DFT results

* MgAuO2 (Cmmm): HSE06 with spin-orbit coupling E_inv (HSE06, negative for inverted bands) 1.31 eV, SOC-included electronic gap at the HSE06 level 0.35 eV, HSE06 topological band gap 0.00 eV
* GeAs4Te7 (P-3m1): HSE06 with spin-orbit coupling E_inv (HSE06, negative for inverted bands) 0.00 eV, SOC-included electronic gap at the HSE06 level 0.00 eV, HSE06 topological band gap 0.00 eV
* Tl2HgSe2 (Pbam): HSE06 with spin-orbit coupling E_inv (HSE06, negative for inverted bands) 1.40 eV, SOC-included electronic gap at the HSE06 level 0.82 eV, HSE06 topological band gap 0.00 eV
* SrSbSe2F (P4/nmm): HSE06 with spin-orbit coupling E_inv (HSE06, negative for inverted bands) 4.14 eV, SOC-included electronic gap at the HSE06 level 0.07 eV, HSE06 topological band gap 0.00 eV
* K2AuBi (Cmcm): HSE06 with spin-orbit coupling E_inv (HSE06, negative for inverted bands) 1.53 eV, SOC-included electronic gap at the HSE06 level 1.27 eV, HSE06 topological band gap 0.00 eV
* AgAuO2 (P21/c): HSE06 with spin-orbit coupling E_inv (HSE06, negative for inverted bands) 2.91 eV, SOC-included electronic gap at the HSE06 level 1.84 eV, HSE06 topological band gap 0.00 eV
* BiAsTe3 (P21/m): HSE06 with spin-orbit coupling E_inv (HSE06, negative for inverted bands) 0.67 eV, SOC-included electronic gap at the HSE06 level 0.35 eV, HSE06 topological band gap 0.00 eV
* Sb2SiTe4 (R-3m): HSE06 with spin-orbit coupling E_inv (HSE06, negative for inverted bands) -0.20 eV, SOC-included electronic gap at the HSE06 level 0.00 eV, HSE06 topological band gap 0.00 eV